Compound & Symmetry & Functional & Result \\
\hline
FeCm4OS6 & P63mc & DFT (r2SCAN) & site moments (Fe) -3.38 μB \\
MnUCl$_6$ (manganese uranium chloride) & P$\bar{3}$1c, no. 163 & r2SCAN+U+rVV10 & site moments (Mn) 4.49 μB; site moments (U) 1.90 μB \\
Na$_2$YbMoO$_4$(PO$_4$) & Ibca, no. 73 & DFT (r2SCAN) & site moments (Yb) 0.95 μB \\
BiCrBO$_5$ & C2/c, no. 15 & r2SCAN+U & site moments (Cr) 1.84 μB \\
Pb$_2$Cu(BO$_3$)$_2$ & P2$_1$/c, no. 14 & DFT (r2SCAN) & site moments (Cu) 0.67 μB \\
Na$_3$Ce$_2$ScS$_6$ (sodium cerium scandium sulfide) & C2/m, no. 12 & DFT (r2SCAN) & site moments (Ce) 0.99 μB \\
Mn$_3$FeB$_4$ (manganese iron boride) & Pm, no. 6 & DFT (r2SCAN) & site moments (Fe) 2.01 μB \\
RbNiRhCl6 & P312 & r2SCAN+U+rVV10 & site moments (Ni) 1.68 μB; site moments (Cl) 0.04 μB \\
C14H28CoN2O12 & P-1 & r2SCAN+U+rVV10 & site moments (Co) 2.65 μB \\
ULi₂CsCl₆ & C2/c & r2SCAN+U & site moments (U) 2.69 μB \\
SrAgMnCl$_6$ (strontium silver manganese chloride) & P$\bar{3}$1c, no. 163 & r2SCAN+U+rVV10 & site moments (Ag) -0.21 μB; site moments (Mn) 4.17 μB; site moments (Cl) -0.04 μB \\
TlAg$_2$MnS$_4$ (thallium silver manganese sulfide) & I$\bar{4}$2m, no. 121 & DFT (r2SCAN) & site moments (Tl) -0.05 μB; site moments (Ag) -0.06 μB; site moments (Mn) 2.48 μB; site moments (S) -0.11 μB \\
Mo3Fe2N & P4132 & DFT (r2SCAN) & site moments (Mo) -0.07 μB; site moments (Fe) 2.71 μB \\
Ni$_5$Ir$_4$ intermetallic & I4/mmm, no. 139 & DFT (r2SCAN) & site moments (Ir) 0.38 μB \\
BiCr$_2$TiO$_8$ (bismuth chromium titanium oxide) & Cmmm, no. 65 & r2SCAN+U & site moments (Cr) 2.16 μB; site moments (Ti) 0.08 μB \\
CoNi$_2$Pt intermetallic & Pmm2, no. 25 & DFT (r2SCAN) & site moments (Co) 2.12 μB; site moments (Pt) 0.37 μB \\
Cs$_2$LiCu$_2$Br$_6$ (cesium lithium copper bromide) & C2/m, no. 12 & r2SCAN+rVV10 & site moments (Cu) 0.29 μB \\
LiNiFeF$_6$ (lithium nickel iron fluoride) & P4$_2$nm, no. 102 & r2SCAN+U & site moments (Ni) -1.74 μB; site moments (Fe) 4.09 μB \\
SrEuH2Br2 & P4mm & DFT (r2SCAN) & site moments (Eu) 6.74 μB \\
Cu2(HF)2(HF2)F2 & C2/c & DFT (r2SCAN) & site moments (Cu) 0.43 μB \\
Zr2NiAl3 & P63/mmc & DFT (r2SCAN) & site moments (Zr) 0.48 μB; site moments (Ni) 0.18 μB \\
Cd$_2$FeNpO$_6$ (cadmium iron neptunium oxide) & P$\bar{1}$, no. 2 & r2SCAN+U & site moments (Fe) 3.38 μB; site moments (Np) 1.21 μB \\
La$_3$VN$_5$ (lanthanum vanadium nitride) & I4/mcm, no. 140 & DFT (r2SCAN) & site moments (V) -0.04 μB \\
V$_5$Co intermetallic & Cmmm, no. 65 & DFT (r2SCAN) & site moments (Co) 1.20 μB \\
Na$_2$CrSb$_2$S$_6$ & C2/m, no. 12 & DFT (r2SCAN) & site moments (Cr) 2.65 μB; site moments (Sb) -0.03 μB \\
CrMn$_6$Co$_5$ intermetallic & Cmmm, no. 65 & DFT (r2SCAN) & site moments (Cr) -2.86 μB \\
RbPuGe$_2$Br$_8$ & P$\bar{1}$, no. 2 & r2SCAN+rVV10 & site moments (Pu) 4.80 μB \\
TiV$_3$Mn$_4$ intermetallic & Pmmm, no. 47 & DFT (r2SCAN) & site moments (Ti) -0.89 μB \\
AlCm$_3$TiS$_7$ & P6$_3$, no. 173 & DFT (r2SCAN) & site moments (Ti) -1.19 μB \\
Rb$_2$NaNpCl$_6$ (rubidium sodium neptunium chloride) & P2$_1$/c, no. 14 & r2SCAN+rVV10 & site moments (Np) 3.68 μB \\
La$_2$Fe$_9$Al intermetallic & Cmmm, no. 65 & DFT (r2SCAN) & site moments (La) -0.33 μB; site moments (Al) -0.16 μB \\
URb₂I₄Cl₂ & C2/m & r2SCAN+U & site moments (U) 1.90 μB; site moments (Cl) -0.04 μB \\